Simulation summary

We ran PBEsol ΔSCF on r2SCAN+rVV10 geometries on an I atom (in I3Si; bonded to Si, and to Hf of the surface) of reacted SiI4 (split into I3Si (on Hf and O) and I (on Hf)) on (-111)-oriented monoclinic HfO2 after surface hydroxylation (2.3 × 10¹⁴ terminal and 2.3 × 10¹⁴ bridging OH groups/cm²) (coverage 0.76 per nm²) (remark: not checked against measurements; other products may be lower) and found that its I 3d5/2 binding energy shift relative to I bonded to Si in gas-phase SiI4 is -0.87 eV.